Computed values

[RPBE] SnPdMgLi (F-43m) (remark: +0.95 eV on another face): CH3 adsorption energy (RPBE) = 0.61 eV
[RPBE] Nb2Ta2KO6(001) slab (P4/mmm): CH3 adsorption energy (RPBE) = 0.43 eV
[RPBE] In7Ir2Zr (I4/mmm): CH3 adsorption energy (RPBE) = 0.36 eV
[RPBE] LaIrSi3 (I4mm), (001) surface: CH3 adsorption energy (RPBE) = 0.72 eV
[RPBE] Ni2PrGeP(103) slab (P4/nmm), slab: large: CH3 adsorption energy (RPBE) = 0.35 eV
[RPBE] Fe6VGe(112) slab (P4/mmm), slab: large: CH3 adsorption energy (RPBE) = 0.43 eV
[RPBE] In4Ir2Gd3(11-21) slab (P-6): CH3 adsorption energy (RPBE) = 0.50 eV
[RPBE] Ni2ThGe2(100) slab (I4/mmm), slab: large: CH3 adsorption energy (RPBE) = 0.38 eV